Relaxed structures from a DFT study of N on Te's site at the Cd core of the 30° Shockley partial in CdTe (F-43m)

They can include metastable forms and reference structures, such as a clean host or a free molecule. Learned potentials proposed many of the starting structures, and made any amorphous part.

The defect in the dipole's cell (Cd288NTe287, net moment 1 μB), relaxed in r2SCAN:
576
Lattice="24.8616 -22.7179 1.0841 23.4425 22.7179 -1.3517 0 0 18.5481" pbc="T T T"
Cd 33.193 11.83 -0.669
Te 30.524 10.87 -0.551
Cd 17.085 11.779 -0.554
Te 27.898 7.081 -0.456
Cd 22.496 8 -0.452
Cd 30.567 8.038 -0.519
Te 22.48 10.845 -0.488
Cd 25.16 11.796 -0.488
Te 17.118 14.641 -0.548
Te 25.174 14.638 -0.459
Cd 19.812 15.573 -0.469
Cd 27.853 15.6 -0.502
Cd 27.992 4.248 -0.36
Te 19.871 18.423 -0.382
Te 27.897 18.438 -0.409
Cd 22.567 19.379 -0.36
Cd 36.149 4.284 -0.163
Te 30.92 -0.488 -0.126
Cd 25.526 0.468 -0.149
Cd 33.542 0.545 -0.081
Cd 31.121 -3.323 0.105
Te 36.604 -4.177 0.192
Te 17.769 -8.051 0.347
Cd 36.595 -7.056 0.321
Cd 15.033 -3.28 0.337
Cd 12.415 -7.114 0.609
Cd 39.272 -3.23 0.617
Te 9.739 -8.065 0.736
Te 12.394 -4.307 0.692
Cd 7.135 -3.307 0.866
Te 47.578 -0.495 0.876
Te 39.393 -0.344 0.929
Cd 44.921 0.473 0.931
Te 7.242 -0.467 1.02
Cd 4.597 0.501 1.106
Te 4.866 3.332 1.335
Cd 39.313 4.239 1.419
Cd 7.584 4.257 1.356
Te 7.653 7.108 1.445
Te 39.864 7.053 1.418
Cd 10.366 7.998 1.549
Cd 37.232 1.413 1.554
Te 13.128 3.192 1.624
N 37.243 3.536 1.577
Cd 34.586 8.102 1.624
Te 34.54 10.915 1.645
Cd 13.068 11.813 1.635
Te 15.766 7.054 1.729
Cd 15.786 4.195 1.778
Te 31.927 7.096 1.781
Cd 18.45 7.991 1.817
Te 18.444 10.847 1.771
Te 26.508 10.859 1.829
Cd 21.13 11.784 1.827
Cd 29.183 11.818 1.772
Te 21.154 14.633 1.849
Te 29.182 14.652 1.811
Te 21.273 3.302 1.929
Cd 31.988 4.256 1.89
Te 23.864 7.076 1.874
Cd 26.539 8.02 1.859
Cd 23.839 15.585 1.864
Cd 26.58 19.399 1.919
Cd 13.648 0.347 2.048
Te 29.339 3.296 1.968
Cd 23.949 4.236 1.964
Te 23.895 18.428 1.952
Te 18.844 -0.486 2.198
Te 26.879 -0.491 2.179
Te 35.068 -0.327 2.197
Cd 21.496 0.473 2.15
Cd 29.534 0.471 2.164
Te 24.384 -4.263 2.372
Te 32.554 -4.196 2.432
Cd 19.011 -3.312 2.433
Cd 27.057 -3.325 2.364
Te 21.678 -19.418 2.526
Cd 24.362 -18.447 2.452
Te 24.462 -15.61 2.534
Cd 27.147 -14.654 2.506
Te 27.182 -11.809 2.524
Cd 29.867 -10.862 2.539
Te 21.777 -8.052 2.538
Te 29.875 -8.01 2.489
Cd 24.448 -7.102 2.479
Cd 32.562 -7.063 2.543
Cd 35.237 -3.209 2.469
Cd 19.092 -14.698 2.629
Te 35.245 -11.854 2.616
Cd 21.79 -10.89 2.569
Te 37.944 -8.032 2.648
Te 16.372 -4.296 2.619
Te 19.121 -11.859 2.669
Cd 16.424 -7.115 2.672
Cd 40.633 -7.098 2.836
Cd 13.776 -10.876 2.851
Te 13.758 -8.057 2.91
Te 40.671 -4.23 2.898
Cd 11.116 -3.297 3.036
Cd 43.392 -3.337 3.017
Cd 8.417 -7.108 3.066
Te 8.441 -4.279 3.166
Te 43.539 -0.492 3.227
Cd 40.91 0.537 3.215
Te 11.185 -0.48 3.26
Cd 8.569 0.542 3.328
Te 3.277 -0.475 3.424
Cd 36.196 4.235 3.366
Cd 0.617 0.48 3.468
Te 41.028 3.344 3.557
Te 8.949 3.348 3.681
Cd 38.565 8.098 3.711
Cd 11.715 4.207 3.862
Te 11.7 7.065 3.893
Te 35.941 7.053 3.87
Cd 14.4 7.976 4.043
Te 14.407 10.847 3.968
Cd 33.193 11.838 3.976
Te 17.221 3.293 4.133
Te 33.489 3.384 4.135
Cd 30.566 8.042 4.085
Te 30.525 10.874 4.085
Cd 17.09 11.792 4.081
Te 17.114 14.653 4.073
Cd 27.854 15.604 4.138
Cd 19.897 4.234 4.239
Te 19.821 7.078 4.15
Te 27.898 7.084 4.178
Cd 22.504 8.01 4.19
Te 22.482 10.854 4.15
Cd 25.163 11.801 4.15
Te 25.175 14.643 4.18
Cd 19.811 15.572 4.166
Te 19.868 18.423 4.247
Te 27.9 18.443 4.228
Te 25.318 3.298 4.296
Cd 27.981 4.25 4.275
Cd 22.563 19.382 4.275
Cd 33.51 0.581 4.418
Te 14.919 -0.509 4.534
Te 22.859 -0.48 4.481
Te 30.907 -0.481 4.491
Cd 17.546 0.487 4.534
Cd 25.52 0.468 4.482
Cd 28.389 -18.446 4.743
Te 28.441 -4.251 4.69
Cd 23.026 -3.312 4.682
Cd 31.122 -3.317 4.728
Te 25.693 -19.403 4.763
Cd 20.286 -18.451 4.807
Te 28.484 -15.602 4.821
Cd 25.824 -10.876 4.838
Te 25.813 -8.034 4.798
Cd 28.492 -7.096 4.797
Te 20.366 -4.264 4.752
Te 36.622 -4.181 4.823
Te 20.441 -15.622 4.936
Cd 23.119 -14.663 4.852
Cd 31.182 -14.67 4.852
Te 23.145 -11.825 4.882
Te 31.213 -11.816 4.859
Cd 33.91 -10.901 4.934
Te 33.916 -8.032 4.867
Cd 20.434 -7.095 4.856
Cd 36.595 -7.061 4.946
Cd 15.032 -3.303 4.936
Cd 17.801 -10.883 4.991
Te 17.773 -8.058 4.984
Te 15.123 -11.806 5.157
Cd 12.421 -7.117 5.245
Te 12.402 -4.302 5.337
Cd 39.33 -3.365 5.253
Te 9.742 -8.057 5.379
Cd 7.141 -3.304 5.497
Te 47.564 -0.49 5.505
Cd 44.906 0.477 5.55
Te 39.608 -0.506 5.575
Te 7.278 -0.464 5.656
Cd 12.473 0.345 5.744
Cd 4.625 0.496 5.75
Te 4.876 3.329 5.971
Cd 7.599 4.251 6.011
Cd 39.905 4.333 5.969
Te 39.913 7.155 6.031
Te 37.192 3.518 6.073
Te 7.656 7.102 6.092
Cd 37.238 0.771 6.169
Te 13.03 3.182 6.176
Cd 10.374 7.974 6.235
Cd 34.593 8.021 6.188
Te 34.553 10.856 6.257
Cd 13.059 11.811 6.273
Cd 15.749 4.092 6.423
Cd 32.038 4.274 6.419
Te 15.739 6.984 6.369
Te 31.921 7.099 6.402
Te 18.431 10.827 6.405
Cd 29.183 11.814 6.41
Te 23.87 7.079 6.513
Cd 18.413 7.964 6.457
Cd 26.546 8.023 6.495
Te 26.508 10.86 6.468
Cd 21.117 11.772 6.467
Te 21.147 14.624 6.485
Te 29.18 14.648 6.45
Cd 23.832 15.579 6.501
Te 21.282 3.302 6.574
Te 29.378 3.304 6.579
Cd 23.954 4.24 6.608
Te 23.891 18.425 6.586
Cd 26.577 19.395 6.556
Te 26.882 -0.482 6.811
Te 34.862 -0.487 6.792
Cd 21.521 0.473 6.794
Cd 29.539 0.478 6.791
Te 18.874 -0.486 6.854
Te 24.39 -4.252 7.007
Cd 27.063 -3.317 6.997
Te 21.638 -19.409 7.118
Cd 24.332 -18.455 7.072
Cd 27.137 -14.664 7.137
Te 29.852 -8.034 7.122
Cd 24.458 -7.09 7.114
Te 32.502 -4.257 7.064
Cd 18.996 -3.32 7.059
Cd 35.191 -3.335 7.107
Te 24.451 -15.616 7.164
Te 27.17 -11.82 7.157
Cd 21.818 -10.864 7.207
Cd 29.855 -10.884 7.171
Te 21.786 -8.031 7.176
Cd 32.539 -7.113 7.173
Cd 19.144 -14.636 7.265
Te 35.243 -11.872 7.264
Te 19.146 -11.811 7.308
Te 37.94 -8.037 7.281
Cd 16.421 -7.103 7.3
Te 16.357 -4.288 7.253
Cd 13.771 -10.88 7.484
Te 13.758 -8.062 7.548
Cd 40.641 -7.146 7.488
Te 40.697 -4.285 7.569
Cd 8.413 -7.108 7.709
Cd 43.408 -3.358 7.661
Cd 11.092 -3.271 7.659
Te 8.43 -4.283 7.807
Te 43.597 -0.513 7.88
Cd 40.979 0.515 7.896
Te 3.268 -0.478 8.049
Cd 8.641 0.445 7.993
Te 11.262 -0.518 8.072
Cd 0.61 0.481 8.095
Te 8.935 3.285 8.332
Te 41.156 3.318 8.28
Cd 38.602 8.095 8.364
Cd 11.709 4.05 8.526
Cd 35.897 4.37 8.488
Te 11.708 6.958 8.547
Te 35.92 7.174 8.548
Te 14.397 10.829 8.6
Cd 33.209 11.805 8.586
Cd 14.378 7.958 8.665
Cd 30.572 8.034 8.729
Te 30.532 10.864 8.719
Cd 17.085 11.767 8.721
Te 17.118 14.627 8.727
Te 17.199 3.247 8.777
Te 33.308 3.313 8.803
Te 19.815 7.063 8.781
Te 27.905 7.079 8.813
Cd 22.497 8 8.825
Te 22.478 10.847 8.788
Cd 25.159 11.796 8.79
Te 25.17 14.639 8.817
Cd 19.811 15.563 8.807
Cd 27.85 15.599 8.776
Te 25.339 3.3 8.929
Cd 19.868 4.212 8.871
Cd 28.009 4.245 8.893
Te 19.876 18.413 8.896
Te 27.892 18.437 8.867
Cd 22.57 19.376 8.915
Te 14.825 -0.571 8.996
Te 22.869 -0.478 9.127
Te 30.879 -0.507 9.13
Cd 25.529 0.47 9.121
Cd 33.5 0.509 9.107
Cd 17.432 0.402 9.152
Te 28.425 -4.264 9.328
Cd 23.024 -3.312 9.318
Te 25.677 -19.401 9.384
Cd 28.378 -18.45 9.368
Te 25.809 -8.036 9.436
Cd 28.489 -7.107 9.436
Te 20.361 -4.254 9.386
Cd 31.107 -3.344 9.368
Cd 20.397 -18.444 9.481
Te 28.474 -15.606 9.454
Cd 23.138 -14.658 9.493
Cd 31.168 -14.668 9.485
Te 23.152 -11.821 9.522
Te 31.206 -11.817 9.494
Cd 25.831 -10.877 9.478
Te 33.912 -8.033 9.504
Cd 20.433 -7.084 9.495
Te 36.619 -4.201 9.465
Te 20.461 -15.613 9.574
Cd 17.801 -10.867 9.63
Cd 33.902 -10.895 9.566
Te 17.77 -8.043 9.618
Cd 36.597 -7.08 9.588
Cd 15.035 -3.281 9.609
Te 15.127 -11.804 9.791
Cd 12.415 -7.117 9.882
Cd 39.328 -3.377 9.89
Te 9.745 -8.085 10.005
Te 12.395 -4.31 9.965
Cd 7.132 -3.309 10.144
Te 39.603 -0.508 10.214
Te 47.594 -0.497 10.151
Cd 44.941 0.471 10.209
Te 7.237 -0.468 10.296
Cd 4.591 0.5 10.38
Te 4.853 3.331 10.607
Cd 7.573 4.253 10.629
Cd 39.925 4.364 10.624
Te 7.646 7.104 10.719
Te 39.924 7.171 10.688
Cd 37.235 0.761 10.827
Cd 10.361 7.99 10.823
Te 13.127 3.19 10.897
Te 37.221 3.514 10.888
Cd 34.569 8.079 10.89
Te 34.546 10.898 10.915
Cd 13.064 11.8 10.91
Te 15.764 7.053 11.003
Cd 29.191 11.809 11.046
Cd 15.784 4.193 11.051
Cd 31.978 4.275 11.132
Te 23.871 7.075 11.148
Te 31.917 7.098 11.053
Cd 18.448 7.99 11.093
Cd 26.549 8.015 11.133
Te 18.44 10.846 11.051
Te 26.514 10.854 11.103
Cd 21.126 11.783 11.104
Te 21.15 14.632 11.129
Te 29.186 14.644 11.084
Cd 23.835 15.584 11.141
Te 21.287 3.305 11.204
Te 29.338 3.29 11.237
Cd 23.968 4.234 11.242
Te 23.892 18.428 11.232
Cd 26.577 19.399 11.196
Cd 13.646 0.343 11.316
Cd 21.503 0.475 11.426
Cd 29.532 0.464 11.438
Te 18.85 -0.484 11.474
Te 26.876 -0.49 11.454
Te 34.866 -0.5 11.456
Te 24.381 -4.256 11.645
Cd 27.054 -3.324 11.636
Cd 24.378 -18.451 11.726
Te 32.496 -4.264 11.704
Cd 19.013 -3.31 11.708
Te 21.693 -19.417 11.799
Te 24.462 -15.613 11.808
Cd 27.147 -14.664 11.78
Te 27.174 -11.82 11.798
Cd 21.818 -10.863 11.843
Cd 29.86 -10.887 11.813
Te 21.783 -8.031 11.812
Te 29.851 -8.038 11.763
Cd 24.456 -7.093 11.752
Cd 32.538 -7.122 11.817
Cd 35.188 -3.359 11.75
Cd 19.166 -14.631 11.904
Te 35.24 -11.863 11.891
Te 19.144 -11.807 11.943
Te 37.941 -8.046 11.924
Cd 16.424 -7.114 11.946
Te 16.374 -4.295 11.893
Cd 13.781 -10.882 12.124
Cd 40.639 -7.146 12.13
Te 13.759 -8.064 12.183
Te 40.692 -4.283 12.213
Cd 8.425 -7.124 12.337
Cd 43.405 -3.359 12.302
Cd 11.115 -3.301 12.309
Te 8.444 -4.292 12.438
Te 11.184 -0.483 12.532
Te 43.591 -0.512 12.516
Cd 8.569 0.541 12.601
Cd 40.974 0.52 12.551
Te 3.278 -0.476 12.703
Cd 0.619 0.481 12.751
Te 41.155 3.322 12.936
Te 8.945 3.347 12.952
Cd 38.603 8.093 13.038
Cd 11.712 4.207 13.134
Te 11.698 7.064 13.168
Te 35.919 7.177 13.213
Te 14.404 10.846 13.246
Cd 35.902 4.375 13.312
Cd 14.398 7.975 13.317
Cd 33.207 11.816 13.258
Te 17.223 3.293 13.405
Te 19.823 7.077 13.424
Cd 30.571 8.033 13.385
Te 22.483 10.852 13.424
Te 30.533 10.864 13.362
Cd 17.088 11.786 13.367
Cd 25.165 11.799 13.421
Te 17.113 14.646 13.378
Cd 19.809 15.57 13.449
Cd 27.856 15.602 13.409
Te 33.308 3.311 13.473
Cd 19.9 4.233 13.51
Te 27.905 7.075 13.456
Cd 22.506 8.008 13.462
Te 25.176 14.64 13.452
Te 19.866 18.42 13.543
Te 27.902 18.44 13.5
Te 25.341 3.3 13.577
Cd 28.014 4.241 13.572
Cd 22.561 19.381 13.557
Te 14.92 -0.511 13.804
Te 22.865 -0.477 13.758
Te 30.878 -0.509 13.774
Cd 17.546 0.487 13.808
Cd 25.528 0.469 13.764
Cd 33.499 0.507 13.78
Cd 28.384 -18.45 14.022
Te 20.368 -4.259 14.028
Te 28.42 -4.264 13.966
Cd 23.028 -3.309 13.96
Cd 31.101 -3.344 14.007
Te 25.685 -19.402 14.052
Cd 20.399 -18.444 14.136
Te 28.481 -15.607 14.098
Cd 23.137 -14.657 14.133
Cd 31.18 -14.676 14.129
Te 31.21 -11.824 14.136
Cd 25.828 -10.878 14.116
Te 25.806 -8.037 14.074
Te 33.914 -8.045 14.145
Cd 20.436 -7.09 14.134
Cd 28.485 -7.107 14.075
Te 36.619 -4.2 14.106
Te 20.46 -15.612 14.218
Te 23.15 -11.82 14.159
Cd 33.909 -10.912 14.212
Cd 36.595 -7.079 14.227
Cd 15.033 -3.305 14.21
Cd 17.803 -10.872 14.273
Te 17.773 -8.048 14.261
Te 15.127 -11.806 14.434
Cd 12.423 -7.122 14.518
Cd 39.327 -3.355 14.532
Te 12.403 -4.307 14.608
Te 9.747 -8.074 14.652
Cd 7.143 -3.308 14.766
Te 47.57 -0.492 14.79
Te 7.281 -0.467 14.931
Te 39.603 -0.493 14.864
Cd 44.915 0.48 14.857
Cd 12.475 0.345 15.012
Cd 4.629 0.496 15.027
Te 4.879 3.329 15.248
Cd 7.601 4.252 15.285
Cd 39.912 4.325 15.3
Te 39.915 7.15 15.345
Te 13.03 3.182 15.447
Te 7.657 7.103 15.369
Cd 37.246 0.785 15.506
Cd 10.375 7.976 15.511
Te 15.739 6.984 15.642
Cd 34.582 8.04 15.579
Te 34.551 10.87 15.568
Cd 13.061 11.817 15.551
Te 37.212 3.527 15.693
Cd 15.748 4.093 15.693
Te 31.918 7.093 15.705
Cd 18.414 7.962 15.731
Te 18.434 10.824 15.685
Te 26.509 10.858 15.739
Cd 21.119 11.771 15.741
Cd 29.184 11.812 15.683
Te 29.181 14.647 15.72
Te 21.284 3.301 15.846
Cd 32.053 4.27 15.848
Te 23.871 7.077 15.785
Cd 26.547 8.02 15.771
Te 21.151 14.622 15.763
Cd 23.835 15.579 15.775
Cd 26.58 19.394 15.829
Te 29.388 3.3 15.897
Cd 23.958 4.238 15.879
Te 23.894 18.423 15.863
Te 18.873 -0.486 16.128
Te 26.889 -0.482 16.094
Te 34.869 -0.486 16.111
Cd 21.521 0.472 16.07
Cd 29.55 0.473 16.093
Te 24.389 -4.253 16.285
Te 32.492 -4.26 16.34
Cd 18.996 -3.319 16.336
Cd 27.063 -3.317 16.28
Cd 24.342 -18.454 16.378
Te 24.454 -15.615 16.449
Cd 27.139 -14.664 16.417
Te 27.17 -11.82 16.436
Cd 29.855 -10.885 16.448
Te 29.849 -8.036 16.399
Cd 24.458 -7.09 16.392
Cd 32.536 -7.115 16.448
Cd 35.178 -3.338 16.38
Te 21.652 -19.411 16.475
Cd 19.145 -14.638 16.548
Te 35.245 -11.869 16.545
Cd 21.818 -10.865 16.483
Te 21.786 -8.031 16.453
Te 16.357 -4.286 16.53
Te 19.145 -11.812 16.584
Te 37.939 -8.031 16.567
Cd 16.421 -7.101 16.58
Cd 13.774 -10.88 16.765
Te 13.758 -8.062 16.824
Cd 40.63 -7.108 16.777
Te 40.666 -4.243 16.876
Cd 11.094 -3.273 16.93
Cd 43.384 -3.34 16.942
Cd 8.415 -7.11 16.976
Te 8.432 -4.284 17.076
Te 43.553 -0.496 17.16
Cd 40.944 0.573 17.235
Te 3.273 -0.479 17.325
Te 11.267 -0.519 17.341
Cd 8.645 0.447 17.266
Cd 0.614 0.481 17.379
Te 8.941 3.286 17.605
Te 41.041 3.358 17.688
Cd 38.569 8.094 17.689
Cd 11.714 4.052 17.799
Te 11.711 6.96 17.822
Te 35.929 7.087 17.884
Cd 14.381 7.962 17.94
Te 14.401 10.834 17.876
Te 17.195 3.248 18.049
Cd 19.865 4.21 18.14
Te 19.815 7.06 18.054
Te 25.327 3.298 18.208
Te 33.441 3.349 18.167
Te 14.82 -0.569 18.273
Te 22.867 -0.482 18.403
Cd 17.43 0.404 18.423
Cd 28.39 -18.446 18.648
Te 28.439 -4.254 18.607
Cd 23.023 -3.315 18.596
Te 25.694 -19.403 18.678
Te 28.479 -15.602 18.732
Te 25.813 -8.034 18.713
Cd 28.493 -7.099 18.715
Te 20.361 -4.259 18.662
Cd 20.291 -18.456 18.804
Cd 23.124 -14.664 18.773
Cd 31.172 -14.661 18.762
Te 23.147 -11.825 18.799
Te 31.21 -11.809 18.772
Cd 25.826 -10.877 18.756
Cd 33.903 -10.882 18.844
Te 33.913 -8.018 18.782
Cd 20.431 -7.089 18.773
Te 20.447 -15.624 18.856
Cd 17.799 -10.876 18.911
Te 15.124 -11.807 19.07
